| Crystal | Space group | Case | Functional | Result |
|---|---|---|---|---|
| Zn3Ni4Sb2O12 | C2/c | - | r2SCAN+U | density ρ 6.19 g/cm3; formation energy ΔEcp relative to the most competing phases -16 meV/atom |
| AgCu2SbTe4 | I-42m | - | r2SCAN+rVV10 | formation energy per atom -0.05 eV atom⁻¹ |
| V5Mn4Ru | P4/mmm | - | r²SCAN | net magnetization 0.04 μB/atom |
| ordered Mg0.5Hg0.25Cd0.25Te | I-42m | - | HSE06 | calculated Eg^dir 1.85 eV |
| Y3Ge3Si2 | Fdd2 | - | r²SCAN | lowest Drude plasma frequency in any crystal direction 1.99 eV; free-carrier plasma frequency along the direction where it is highest 3.28 eV; a-axis plasma frequency 2.35 eV; b-axis plasma energy ħω_p 3.28 eV; plasma frequency for light polarized along c 1.99 eV; root mean square Fermi velocity 3.85 10⁵ m/s |
| CdZnS2 | Pmn21 | - | HSE06 | calculated Eg^dir 2.57 eV |
| NaInCl3 | R3 | - | AMSET without the carriers' screening of phonons (r2SCAN's bands fitted to HSE06's, with spin-orbit coupling) | ratio of POP to total scattering rate for electrons in the pristine crystal at T = 900 K 97 %; thermoelectric power factor (PF) anisotropy ratio, best/worst axis, with electron doping optimised for the best axis (AMSET, T = 900 K) 1.1; n-type PF_max at 900 K (AMSET, best axis) 0.6 μW/(cm K²); AMSET n-type conductivity at 900 K for n = 10¹⁹ cm⁻³ 0.00 S/cm; AMSET carrier mobility at an n-type doping level of 10¹⁹ cm⁻³ and T = 900 K 0.0 cm2/V·s |
| Sc2IrIn | Fm-3m | spin-orbit: if heavy | Eliashberg theory (on r2SCAN's linear response, with PBEsol's spin-orbit correction) | ξ0 (clean limit, r2SCAN + any SOC correction) 507 nm; λ⟨ω²⟩ 78.5 meV² |
| GaNb3O9 | Pmc21 | - | r²SCAN | static relative permittivity 34.2 |
| Os2TaAl(331) | Fm-3m | - | r²SCAN | surface energy 3.46 J/m2 |
| Ta2Sn | I4/mmm | - | vdW-DF3-opt2 | formation energy per atom -0.02 eV atom⁻¹ |
| K2ZnGeTe4 | I-42m | - | r²SCAN | shear modulus μ 12 GPa; modulus of elasticity in tension 30 GPa |